DFT results

r2SCAN gives polar orthorhombic (Pca21) ZrO2 with Y on 6.25% of the cation sites and compensating vacancies on 1.56% of the O sites ((111)-oriented film at -1% biaxial strain, single Zr30Y2O63 special quasirandom structure) (remark: not checked against measurements) a theoretical band gap (counting any defect levels) of 3.8 eV. r2SCAN+rVV10 predicts that the 180° domain wall parallel to (11-20) in AgI (wurtzite, P6_3mc) (armchair inversion domain wall, biaxial strain of +3% normal to the polar axis) (remark: not checked against measurements; small changes of the gap are unreliable) has a theoretical band gap (of a single domain, on the supercell's k-mesh) of 1.8 eV, a theoretical band gap (with the walls, on the supercell's k-mesh) of 1.8 eV, a valence band edge relative to a single domain's of -0.02 eV and a conduction band edge relative to a single domain's of -0.05 eV. PBEsol gives rutile-type TiO2 with 1 substitutional Sr on the Ti sublattice and 2 interstitial H per 8-formula-unit cell (lowest-energy configuration in the search, zero-stress geometry, symmetry Cm) (remark: not checked against measurements; the rutile cell is partly reconstructed) a theoretical band gap of 2.6 eV. r2SCAN gives calcium-doped tetragonal HfO2 (space group P42/nmc) with Ca on 6.25% of its cation sites and compensating vacancies on 3.12% of its O sites (on a (001) polar-phase template at -2% epitaxial strain, in its own energetically favored orientation, one Hf30Ca2O62 quasirandom configuration) (remark: not checked against measurements; the tetragonal cell is distorted, and is tetragonal only on average) a theoretical band gap (counting any defect levels) of 4.6 eV. LDA gives cubic rocksalt (B1) Al0.83Sc0.17N with 8.33% indium substitution on the cation sublattice (fully relaxed Al36Sc8In4N48 supercell, one special quasi-random structure) (remark: the same calculation in HSE06 missed its lab check) a theoretical band gap (counting any defect levels) of 2.2 eV. LDA gives a 3-layer stack of MoSi2N4 in AbBcBbA BcCaCcB CbBaBbC stacking (bottom-up stacking notation, uppercase anions) (remark: not checked against measurements) a theoretical band gap of 1.6 eV. HSE06 on r2SCAN+rVV10 geometries predicts that antipolar Pbca ZrO2 co-doped with 6.25% La and 3.12% Ti on the cation sublattice and charge-compensated by 1.56% vacancies on the O sublattice (fully relaxed Zr29La2TiO63 supercell, one special quasi-random structure) (remark: not checked against measurements) has a theoretical band gap (counting any defect levels) of 4.8 eV. LDA predicts that (La, Ta)-codoped t-HfO2 (P42/nmc) with dopants on 6.25% and 6.25% of cation sites, respectively (fully relaxed Hf28La2Ta2O64 supercell, one special quasi-random structure) (remark: not checked against measurements; the tetragonal cell is distorted, and is tetragonal only on average) has a theoretical band gap (counting any defect levels) of 3.8 eV.